Simulation summary

Task: estimate the r2SCAN+SOC result for electrons in monoclinic Ca4O3F2 (C2/m).
Answer: thermopower at 900 K for a doping level of 1e+18 cm⁻³ -602 μV K⁻¹, thermopower at 900 K for a doping level of 1e+19 cm⁻³ -406 μV K⁻¹, thermopower at 900 K for a doping level of 1e+20 cm⁻³ -226 μV K⁻¹ and thermopower at 900 K for a doping level of 1e+21 cm⁻³ -93 μV K⁻¹

Q: What does r2SCAN+SOC give for holes in Al(OH)2Br·2H2O (C2/c) (remark: The holes are so heavy that they may hop rather than move in bands, which the calculation assumes)?
A: The thermopower at 900 K for a doping level of 1e+18 cm⁻³ is 865 μV K⁻¹, the thermopower at 900 K for a doping level of 1e+19 cm⁻³ is 666 μV K⁻¹, the thermopower at 900 K for a doping level of 1e+20 cm⁻³ is 468 μV K⁻¹ and the thermopower at 900 K for a doping level of 1e+21 cm⁻³ is 270 μV K⁻¹.

Task: estimate the r2SCAN+SOC result for holes in rhombohedral W2ZnLa2Ba2O12 (R-3) (remark: The holes are so heavy that they may hop rather than move in bands, which the calculation assumes).
Answer: thermopower at 900 K for a doping level of 1e+18 cm⁻³ 842 μV K⁻¹, thermopower at 900 K for a doping level of 1e+19 cm⁻³ 644 μV K⁻¹, thermopower at 900 K for a doping level of 1e+20 cm⁻³ 445 μV K⁻¹ and thermopower at 900 K for a doping level of 1e+21 cm⁻³ 245 μV K⁻¹

Q: What does HSE06+SOC give for electrons in monoclinic SnTiO3 (P21/m)?
A: The thermopower at 900 K for a doping level of 1e+18 cm⁻³ is -848 μV K⁻¹, the thermopower at 900 K for a doping level of 1e+19 cm⁻³ is -650 μV K⁻¹, the thermopower at 900 K for a doping level of 1e+20 cm⁻³ is -452 μV K⁻¹ and the thermopower at 900 K for a doping level of 1e+21 cm⁻³ is -255 μV K⁻¹.

Q: What does HSE06+SOC give for holes in tetragonal In2Sr3O6 (I4/mmm)?
A: The thermopower at 900 K for a doping level of 1e+18 cm⁻³ is 675 μV K⁻¹, the thermopower at 900 K for a doping level of 1e+19 cm⁻³ is 477 μV K⁻¹, the thermopower at 900 K for a doping level of 1e+20 cm⁻³ is 280 μV K⁻¹ and the thermopower at 900 K for a doping level of 1e+21 cm⁻³ is 102 μV K⁻¹.

Q: What does r2SCAN+SOC give for holes in monoclinic Cr2PtO8 (C2/m) (remark: The undoped crystal's own electrons and holes change the coefficient by 10 μV/K or more up to 10¹⁹ per cm³ at 900 K, and the second set's often at heavier doping and lower temperature too. Those values, of which some even have their sign reversed, hang on the gap, and on giving electrons and holes the same relaxation time. r2SCAN usually makes a gap too narrow. HSE06 gives these bands a gap of 2.12 eV)?
A: The thermopower at 900 K for a doping level of 1e+18 cm⁻³ is -15 μV K⁻¹, the thermopower at 900 K for a doping level of 1e+19 cm⁻³ is 520 μV K⁻¹, the thermopower at 900 K for a doping level of 1e+20 cm⁻³ is 386 μV K⁻¹ and the thermopower at 900 K for a doping level of 1e+21 cm⁻³ is 186 μV K⁻¹.

Task: estimate the HSE06+SOC result for electrons in monoclinic zinc orthoarsenate (P21/c).
Answer: thermopower at 900 K for a doping level of 1e+18 cm⁻³ -507 μV K⁻¹, thermopower at 900 K for a doping level of 1e+19 cm⁻³ -312 μV K⁻¹ and thermopower at 900 K for a doping level of 1e+20 cm⁻³ -135 μV K⁻¹

Q: What does HSE06+SOC give for holes in orthorhombic Sr2BaAs4 (Fdd2)?
A: The thermopower at 900 K for a doping level of 1e+18 cm⁻³ is 497 μV K⁻¹, the thermopower at 900 K for a doping level of 1e+19 cm⁻³ is 547 μV K⁻¹, the thermopower at 900 K for a doping level of 1e+20 cm⁻³ is 352 μV K⁻¹ and the thermopower at 900 K for a doping level of 1e+21 cm⁻³ is 158 μV K⁻¹.

Task: estimate the HSE06+SOC result for holes in Mg3AsN (P4/mbm).
Answer: thermopower at 900 K for a doping level of 1e+18 cm⁻³ 633 μV K⁻¹, thermopower at 900 K for a doping level of 1e+19 cm⁻³ 436 μV K⁻¹, thermopower at 900 K for a doping level of 1e+20 cm⁻³ 251 μV K⁻¹ and thermopower at 900 K for a doping level of 1e+21 cm⁻³ 127 μV K⁻¹

Task: estimate the r2SCAN+SOC result for holes in tetragonal Ni5La2C3 (P4/mbm) (remark: The undoped crystal's own electrons and holes change the coefficient by 10 μV/K or more up to 10²¹ per cm³ at 300 K, up to 10²¹ at 600 K and up to 10²¹ at 900 K, and the second set's often at heavier doping and lower temperature too. Those values hang on the overlap, and on giving electrons and holes the same relaxation time. r2SCAN can close a real gap).
Answer: thermopower at 900 K for a doping level of 1e+18 cm⁻³ 21 μV K⁻¹, thermopower at 900 K for a doping level of 1e+19 cm⁻³ 21 μV K⁻¹, thermopower at 900 K for a doping level of 1e+20 cm⁻³ 26 μV K⁻¹ and thermopower at 900 K for a doping level of 1e+21 cm⁻³ 57 μV K⁻¹

Task: estimate the HSE06+SOC result for holes in La3AsS6 (Cmc21).
Answer: thermopower at 900 K for a doping level of 1e+18 cm⁻³ 719 μV K⁻¹, thermopower at 900 K for a doping level of 1e+19 cm⁻³ 520 μV K⁻¹, thermopower at 900 K for a doping level of 1e+20 cm⁻³ 322 μV K⁻¹ and thermopower at 900 K for a doping level of 1e+21 cm⁻³ 124 μV K⁻¹

Q: What does HSE06+SOC give for electrons in orthorhombic Zn2MgS3 (Cmc21)?
A: The thermopower at 900 K for a doping level of 1e+18 cm⁻³ is -448 μV K⁻¹, the thermopower at 900 K for a doping level of 1e+19 cm⁻³ is -255 μV K⁻¹ and the thermopower at 900 K for a doping level of 1e+20 cm⁻³ is -96 μV K⁻¹.